According to r²SCAN ΔSCF on r²SCAN+rVV10 geometries, a C atom (in C2H5; bonded to 2 H and C, and to Zn of the surface) of reacted ZnEt2 (split into C2H5Zn (on O) and C2H5 (on Zn)) on hydroxylated (0001) slab of wurtzite ZnO (bridging OH: 5.6 nm⁻²) (adsorbed at an areal density of 0.92/nm²) (remark: not checked against measurements; the slab has an unscreened polarization field; other products may be lower) has a ΔBE(C 1s) relative to C bonded to 2 H, C and Zn in gaseous ZnEt2 of -3.02 eV, an initial-state contribution to ΔEB(C 1s) relative to C bonded to 2 H, C and Zn in gas-phase Zn(C2H5)2 of -1.42 eV and a final-state (screening) part of the C 1s shift (relative to C bonded to 2 H, C and Zn in gaseous ZnEt2) of -1.60 eV.
At the HSE06 ΔSCF on r²SCAN+rVV10 geometries level, a C atom (in C2H5S; bonded to 3 H and C) of reacted EtSH (split into C3H8S (with CH3 from the slab, with no bond to the surface) and H (on O)) on α-cristobalite-type SiO2(101) with a surface OCH3 concentration of 4.9 × 10¹⁸ m⁻² (adsorbed at an areal density of 0.61/nm²) (remark: not checked against measurements; other products may be lower) shows a C 1s ΔBE vs. C bonded to 3 H and C in EtSH gas of -1.03 eV.
According to HSE06 ΔSCF on r²SCAN+rVV10 geometries, a C atom (bonded to 3 H and C; one of 3 alike) of intact adsorbed tBuCOOH on hydroxylated monoclinic ZrO2(-111), with 4.5 bridging OH per nm² (coverage 0.75 per nm²) (remark: not checked against measurements; at best metastable, as a reacted form is lower) has a core-level C 1s binding-energy shift (relative to C bonded to 3 H and C in gaseous tBuCOOH, a mean over 3 such atoms) of -0.41 eV.
At the r²SCAN ΔSCF on r²SCAN+rVV10 geometries level, a C atom (in C4H10AlO; bonded to H, O and 2 C) of the adsorbed product of the step AlMe2(OiPr) → AlMe(OiPr)* + Me* on clean Ir(111) (adsorbed at an areal density of 0.98/nm²) (remark: not checked against measurements; the product may have lower forms) shows a core-level C 1s binding-energy shift (relative to C bonded to H, O and 2 C in gaseous AlMe2(OiPr), after adding the adsorbate-free surface's work function) of -0.67 eV, an initial-state part of the C 1s shift (relative to C bonded to H, O and 2 C in gaseous AlMe2(OiPr), after adding the adsorbate-free surface's work function) of 1.52 eV and a final-state (screening) part of the C 1s shift (relative to C bonded to H, O and 2 C in gaseous AlMe2(OiPr), after adding the adsorbate-free surface's work function) of -2.19 eV.
According to PBEsol ΔSCF on r²SCAN+rVV10 geometries, a C atom (in C2H6Al; bonded to 3 H and Al) of the adsorbed product of the step O-H* + AlMe3 → O-AlMe2* + CH4 on hydroxylated monoclinic HfO2 (-111) facet with 2.3 terminal OH and 2.3 μ-OH groups per nm² (adsorbed at an areal density of 0.76/nm²) (remark: not checked against measurements; the product may have lower forms) has a chemical shift of the carbon 1s binding energy relative to carbon bound to 3 H and Al in vapour-phase trimethylaluminium of -1.10 eV.
According to RPBE ΔSCF on r²SCAN+rVV10 geometries, a C atom (bonded to H and 2 C, and to 2 Mo of the surface) of intact adsorbed 2,2,6,6-tetramethyl-3,5-heptanedione (enol) on bare Mo(110) (coverage 0.65 per nm²) (remark: not checked against measurements) has a core-level C 1s binding-energy shift (relative to C bonded to H and 2 C in gaseous Hthd, after adding the adsorbate-free surface's work function) of -0.87 eV.
According to RPBE ΔSCF on r²SCAN+rVV10 geometries, a C atom (in C2H6Si; bonded to 3 H and Si, and to Ta of the surface) of reacted SiMe3Cl (split into C2H6Si (on Ta), CH3 (on Ta) and Cl (on Ta)) on bare θ-TaN(0001), ending in Ta (adsorbed at an areal density of 1.12/nm²) (remark: not checked against measurements; the surface is metastable, as it has a lower form; other products may be lower) has a C 1s core-level shift relative to C bonded to 3 H and Si in gas-phase SiMe3Cl (adsorbate-free surface's work function added) of -1.32 eV.
According to r²SCAN ΔSCF on r²SCAN+rVV10 geometries, a C atom (bonded to H and 2 C; one of 5 alike) of intact adsorbed aniline on OH-terminated amorphous Al2O3 (7.2 OH nm⁻²) (adsorbed at an areal density of 0.90/nm²) (remark: not checked against measurements; one small patch, and a learned potential made the glass; the surface is metastable, as it has a lower form) has a core-electron binding-energy shift of C 1s relative to C bonded to H and 2 C in aniline vapour, averaged over 5 such atoms of 0.28 eV, an initial-state part of the C 1s shift (relative to C bonded to H and 2 C in gaseous aniline, a mean over 5 such atoms) of 1.12 eV and a final-state (screening) part of the C 1s shift (relative to C bonded to H and 2 C in gaseous aniline, a mean over 5 such atoms) of -0.84 eV.